Simulation summary

| Crystal | System | Theory | Remark | log10(R_Mo(110)/R_Si3N4) for uptake at 250 °C | log10(R_Mo(110)/R_Si3N4) for uptake at 400 °C | log10(R_Mo(110)/R_Si3N4) for uptake at 550 °C |
|---|---|---|---|---|---|---|
| bare Mo(110) versus amorphous Si3N4 with 4.3 NH2 and 4.3 NH per nm² | initial uptake of MoCl5 after the inhibitor (dimethylamino)trimethylsilane (100 Pa; a layer with a one-molecule gap in each cell wherever it stays), precursor at 10 Pa | transition-state theory on optB88-vdW//r2SCAN+rVV10 (no better than guessing on published processes) | r2SCAN+rVV10 missed its lab check on sticking probabilities; first steps on ideal surfaces, not a film's selectivity; one patch of a glass that a learned potential made; the slab has a lower form; this approach missed its lab check on selectivity; uptake on Mo(110) may be too high; uptake on Si3N4 may be too high | 0.0 | 0.0 | 0.4 |